* HfSn2GeO8 in Immm, (001) surface, 10.0 Å film: r2SCAN surface energy σ 1.33 J/m2
* Sr2Ag3In6 in P-62m, (10-10) surface, 21.9 Å film: HSE06 (remark: doubtful: it includes the strain energy of another functional's geometry) surface energy σ 0.67 J/m2
* GeSiCSn in Pmm2, (010) surface, 5.6 Å film: MACE-MPA-0 (machine-learned potential) surface energy σ 0.90 J/m2
* tetragonal PSiTa in P4/nmm, (100) surface plane, 8.5 Å slab: HISS (remark: doubtful: it includes the strain energy of another functional's geometry) surface energy σ 2.36 J/m2
* tetragonal La2O2Sn3Y4 in I4/mmm, (101) surface plane, 4.6 Å slab: vdW-DF2 (remark: doubtful: it includes the strain energy of another functional's geometry) surface energy σ 0.90 J/m2
* tetragonal GeLa3N in P4/mbm, (100) surface plane, 7.0 Å slab: HSE06 (remark: doubtful: it includes the strain energy of another functional's geometry) surface energy σ 0.71 J/m2
* orthorhombic Cd3Mg2Se2Te3 in Imm2, (010) surface plane, 6.7 Å slab: PBEsol surface energy σ 0.36 J/m2
* Au8AgZn6 in R-3, (0001) surface, 10.6 Å film: PBEsol surface energy σ 0.84 J/m2
* hexagonal GeSi2Ti6 in P-62m, (10-10) surface plane, 11.9 Å slab: r2SCAN surface energy σ 2.48 J/m2
* tetragonal H2Hf2Pd in I4/mmm, (101) surface plane, 9.2 Å slab: r2SCAN+SOC (remark: doubtful: it includes the strain energy of another functional's geometry) surface energy σ 1.99 J/m2
* tetragonal Au2ScY2 in P4/mbm, (100) surface plane, 11.9 Å slab: r2SCAN+SOC (remark: doubtful: it includes the strain energy of another functional's geometry) surface energy σ 1.41 J/m2
* orthorhombic NbPt3Rh in Cmcm, (001) surface plane, 7.7 Å slab: optB86b-vdW (remark: doubtful: it includes the strain energy of another functional's geometry) surface energy σ 2.68 J/m2
* monoclinic AgBaF6 in C2/m, (010) surface plane, 11.5 Å slab: LDA (remark: doubtful) surface energy σ 0.41 J/m2
* tetragonal Nb4Sn3 in I4/mmm, (101) surface plane, 3.5 Å slab: rev-vdW-DF2 (remark: doubtful: it includes the strain energy of another functional's geometry) surface energy σ 1.67 J/m2
* CoPt3Ni2 in Cmmm, (010) surface, 17.0 Å film: EAM (force field) surface energy σ 2.51 J/m2
* tetragonal AsSc2 in P4/nmm, (001) surface plane, 14.8 Å slab: r2SCAN surface energy σ 1.13 J/m2
* Pd6CuZn2 in Fmmm, (100) surface, 6.0 Å film: vdW-DF-cx (remark: doubtful: it includes the strain energy of another functional's geometry) surface energy σ 2.03 J/m2
* VGaO3 in Cmcm, (010) surface, 18.1 Å film: r2SCAN (remark: not the ground state; doubtful: the cells may be in different spin or electronic states, so their differences needn't come from the stated change) surface energy σ 1.05 J/m2
* rhombohedral CaN2Ta in R-3m, (10-10) surface plane, 9.1 Å slab: HISS+SOC (remark: doubtful: it includes the strain energy of another functional's geometry) surface energy σ 2.13 J/m2
* tetragonal Au3V in P4/nmm, (110) surface plane, 11.0 Å slab: PET-OMat-S (machine-learned potential) surface energy σ 1.06 J/m2
* tetragonal IrMo in P4/mmm, (110) surface plane, 3.9 Å slab: LDA (remark: doubtful: it includes the strain energy of another functional's geometry) surface energy σ 3.43 J/m2
* La2Cr2CSi2 in I4/mmm, (100) surface, 4.0 Å film: PBEsol surface energy σ 1.65 J/m2
* rhombohedral Ag2CaLi2P2 in R-3m, (11-20) surface plane, 10.6 Å slab: r2SCAN+SOC (remark: doubtful: it includes the strain energy of another functional's geometry) surface energy σ 0.92 J/m2
* cubic CoGaSc2 in Fm-3m, (110) surface plane, 9.0 Å slab: MACE-MPA-0 (machine-learned potential) (remark: not the ground state) surface energy σ 1.15 J/m2
* monoclinic GaIn4PSb4 in Cm, (010) surface plane, 4.5 Å slab: r2SCAN surface energy σ 0.40 J/m2
* hexagonal In5Sr in P6/mmm, (10-10) surface plane, 4.5 Å slab: PET-OMAD-S (machine-learned potential) surface energy σ 0.62 J/m2
* Al2PAs in P-6m2, (11-20) surface, 10.9 Å film: PBEsol surface energy σ 0.94 J/m2
* orthorhombic ordered Mg0.5Hg0.5S in Pna21, (100) surface plane, 14.2 Å slab: SevenNet-0 (machine-learned potential) surface energy σ 0.32 J/m2
* monoclinic Mn2Ni4Zn3 in C2/m, (100) surface plane, 11.2 Å slab: HSEsol (remark: doubtful: it includes the strain energy of another functional's geometry) surface energy σ 1.77 J/m2
* tetragonal AlSc2Y in P4mm, (110) surface plane, 4.7 Å slab: r2SCAN surface energy σ 1.12 J/m2
* Zn5SSe2Te2 in Cm, (010) surface, 6.1 Å film: PBEsol surface energy σ 0.39 J/m2
* monoclinic In2Te in C2/m, (001) surface plane, 12.4 Å slab: MACE-MPA-0 (machine-learned potential) (remark: doubtful: the cells may differ in a second way, such as a distortion that only some of them made, so their differences needn't come from the stated change) surface energy σ 0.01 J/m2